First-principles data

compound & system & method & remark & piezoelectric charge constant d33,f of a clamped film, perpendicular to the film plane [pm/V] \\
\hline
vacancy-compensated Zn-doped Pca2₁ ZrO2, Zn on 3.12% of cation sites and vacancies on 1.56% of O sites & one Zr31ZnO63 quasi-random supercell as a single-domain (111) film, equibiaxial strain of 0%, Voigt axes set with 1 on the long axis and 3 on the polarization vector counted from the fluorite structure & r2SCAN+rVV10 & not checked against measurements & -2.20 \\
polar orthorhombic (Pca21) HfO2 with Ce on 12.5% of the cation sites & (001) film at +2% biaxial strain, one quasi-random Hf28Ce4O64 cell, single domain, axis 1 the long one and 3 along the polarization as counted from fluorite & DFT-LDA & not checked against measurements & -6.44 \\
vacancy-compensated In-doped Pca2₁ ZrO2, In on 6.25% of cation sites and vacancies on 1.56% of O sites & one Zr30In2O63 quasi-random supercell as a single-domain (001) film, equibiaxial strain of +2%, Voigt axes set with 1 on the long axis and 3 on the polarization vector counted from the fluorite structure & DFT-LDA & not checked against measurements & -5.90 \\
polar orthorhombic ZrO2 with Si substituting for 6.25% of the cations & one Zr30Si2O64 quasi-random supercell as a single-domain (001) film, equibiaxial strain of -1%, Voigt axes set with 1 on the long axis and 3 on the polarization vector counted from the fluorite structure & DFT-LDA & not checked against measurements & -3.69 \\
vacancy-compensated Mg-doped Pca2₁ HfO2, Mg on 3.12% of cation sites and vacancies on 1.56% of O sites & one Hf31MgO63 quasi-random supercell as a single-domain (001) film, equibiaxial strain of +2%, Voigt axes set with 1 on the long axis and 3 on the polarization vector counted from the fluorite structure & GGA-PBEsol & not checked against measurements & -5.45 \\
Hf0.5Zr0.5O2 (Pca2₁) & one Hf16Zr16O64 quasi-random supercell as a single-domain (001) film, equibiaxial strain of 0%, Voigt axes set with 1 on the long axis and 3 on the polarization vector counted from the fluorite structure & r²SCAN & not checked against measurements & -3.49 \\
polar orthorhombic HfO2 (S.G. 29, Pca21), 1.56% O site vacancies, uncompensated & single-domain (001)-oriented film, -2% biaxial strain, Hf32O63 supercell, axis 1 along the long axis, axis 3 along the polarization referenced to fluorite & DFT-LDA & not checked against measurements & -2.54 \\
vacancy-compensated Ba-doped Pca2₁ HfO2, Ba on 3.12% of cation sites and vacancies on 1.56% of O sites & one Hf31BaO63 quasi-random supercell as a single-domain (001) film, equibiaxial strain of -1%, Voigt axes set with 1 on the long axis and 3 on the polarization vector counted from the fluorite structure & DFT-LDA & not checked against measurements & -3.30 \\
polar orthorhombic (Pca21) ZrO2 with Ca on 3.12% of the cation sites and compensating vacancies on 1.56% of the O sites & (111) film at -3% biaxial strain, one quasi-random Zr31CaO63 cell, single domain, axis 1 the long one and 3 along the polarization as counted from fluorite & GGA-PBEsol & not checked against measurements & -6.86 \\
polar orthorhombic (Pca21) HfO2 with La on 6.25% of the cation sites and compensating vacancies on 1.56% of the O sites & (111) film at +1% biaxial strain, one quasi-random Hf30La2O63 cell, single domain, axis 1 the long one and 3 along the polarization as counted from fluorite & DFT-LDA & not checked against measurements & -1.64 \\
vacancy-compensated Ca-doped Pca2₁ Hf0.5Zr0.5O2, Ca on 3.12% of cation sites and vacancies on 1.56% of O sites & one Zr16Hf15CaO63 quasi-random supercell as a single-domain (111) film, equibiaxial strain of -3%, Voigt axes set with 1 on the long axis and 3 on the polarization vector counted from the fluorite structure & DFT-LDA & not checked against measurements & -5.53 \\
wurtzite AlN with Mg on 8.33% of the cation sites and Zr on 8.33% of the cation sites & (0001) film at +3% biaxial strain, one quasi-random Al40Mg4Zr4N48 cell, single domain & DFT-LDA & the same calculation in r2SCAN+rVV10 missed its lab check & 15.98 \\
Zr-doped wurtzite AlN with Zr on 6.25% of cation sites and charge-compensating vacancies on 2.08% of cation sites & (0001) film, -3% biaxial strain, one Al44Zr3N48 SQS, single-domain & r²SCAN & the same calculation in r2SCAN+rVV10 missed its lab check & 4.96 \\
polar orthorhombic Hf0.5Zr0.5O2 (S.G. 29, Pca21), 1.56% O site vacancies, uncompensated & one Hf16Zr16O63 quasi-random supercell as a single-domain (001) film, equibiaxial strain of -2%, Voigt axes set with 1 on the long axis and 3 on the polarization vector counted from the fluorite structure & GGA-PBEsol & not checked against measurements & -2.60 \\
wurtzite AlN doped with 16.7% Gd on the cation sites & (0001) film, -1% biaxial strain, one Al40Gd8N48 SQS, single-domain & r²SCAN & the same calculation in r2SCAN+rVV10 missed its lab check & 4.22 \\
polar orthorhombic (Pca21) ZrO2 with Al on 6.25% of the cation sites and compensating vacancies on 1.56% of the O sites & (001) film at -3% biaxial strain, one quasi-random Zr30Al2O63 cell, single domain, axis 1 the long one and 3 along the polarization as counted from fluorite & GGA-PBEsol & not checked against measurements; functionals disagree widely & -0.36 \\